First-principles data

Fe₂MnNb₃Ru₆ [Immm, no. 71] by PET-OMat-S (machine-learned potential) → formation energy -0.09 eV per atom
CuLaOTe [P4/nmm, no. 129] by r2SCAN meta-GGA → formation energy -2.08 eV per atom
CoN₂W [P6₃mc, no. 186] by DFT (PBEsol) (remark: not the ground state) → formation energy -0.23 eV per atom
ordered In₀.₇₅Ga₀.₂₅N [R3̄m, no. 166] by PET-OMat-S (machine-learned potential) → formation energy 0.22 eV per atom
CuGa₃P₂Te₂ [P4̄m2, no. 115] by BLYP (remark: doubtful: it includes the strain energy of another functional's geometry) → formation energy -0.31 eV per atom
Ag₄C₂O₅S [Pm, no. 6] by HSE06 hybrid DFT (remark: doubtful: it includes the strain energy of another functional's geometry) → formation energy -0.66 eV per atom
Cs₃F₂I [P3̄m1, no. 164] by SevenNet-0 (machine-learned potential) → formation energy -2.27 eV per atom
ordered SnPtS₂Te₁.₅Se₀.₅ [Cm, no. 8] by rVV10 → formation energy -0.38 eV per atom
Cl₄CuIn [I4̄, no. 82] by HSE06 hybrid DFT (remark: doubtful: it relaxed to a cell whose proportions differ from the given one's by over 8%) → formation energy -1.01 eV per atom
Mg2In3GaO8 [R-3m] by DFT-LDA (remark: doubtful: it includes the strain energy of another functional's geometry) → formation energy -2.28 eV per atom
Cd₂Te₃Zn [Cmc2₁, no. 36] by vdW-DF2 (remark: doubtful: it includes the strain energy of another functional's geometry) → formation energy -0.41 eV per atom
PbB2ZrS3O3 [P1] by MACE-MPA-0 (machine-learned potential) → formation energy -1.66 eV per atom
ordered ZrSb₀.₅P₀.₅ [P6₃/mmc, no. 194] by DFT (PBEsol) → formation energy -1.23 eV per atom
B11 AuTi by r2SCAN meta-GGA → formation energy -0.48 eV per atom
Mg3Pt2PdGa3 [P-62m] by AM05 → formation energy -0.63 eV per atom
AlLaPdZn₂ [Imm2, no. 44] by PET-OMat-S (machine-learned potential) → formation energy -0.56 eV per atom
Cd₂GeS₄ [I4̄, no. 82] by HSE06 hybrid DFT → formation energy -0.61 eV per atom
Ba2Pt2RhAuB4 [C222] by PET-OMat-S (machine-learned potential) → formation energy -0.21 eV per atom
AlMgZn [Imma, no. 74] by AM05 → formation energy -0.04 eV per atom
MnP [Cmcm, no. 63] by HSE06 hybrid DFT → formation energy 0.64 eV per atom; vs experimental value: MnP (CoP type): formation enthalpy -23 kcal/mol (298 K)
CNi₃ [R3̄c, no. 167] by r2SCAN meta-GGA → formation energy 0.05 eV per atom; vs experimental value: CNi3 (hexagonal, R-3c): formation enthalpy 36 kJ/mol (298 K)
Zr6AlN [R-3] by HSE06 hybrid DFT → formation energy -0.58 eV per atom
AsSc₂Te [R3̄m, no. 166] by AM05 → formation energy -1.37 eV per atom
Al₂Cu₂Pt [Cm, no. 8] by r²SCAN+rVV10+SOC → formation energy -0.52 eV per atom
Hf2TaCN2 [I4mm] by MS2 (remark: doubtful: it includes the strain energy of another functional's geometry) → formation energy -1.32 eV per atom
Sb4Se4I3Cl [Cm] by r²SCAN+rVV10+SOC (remark: doubtful: it includes the strain energy of another functional's geometry) → formation energy -0.48 eV per atom
V4Mo3W [Fmmm] by r2SCAN meta-GGA → formation energy -0.09 eV per atom
PbSn₂Te₄Zn [P2/m, no. 10] by DFT (PBEsol) → formation energy -0.24 eV per atom
NbVTa2 [Fm-3m] by r2SCAN meta-GGA → formation energy 0.05 eV per atom
Mg₂Pt₃Ta [P4/mmm, no. 123] by DFT (PBEsol) → formation energy -0.76 eV per atom
Ag₂At₆AuLi₃ [P31m, no. 157] by DFT (PBEsol) → formation energy -0.62 eV per atom
Mg2Zn2S3Te [Cmmm] by HSE06 hybrid DFT → formation energy -0.93 eV per atom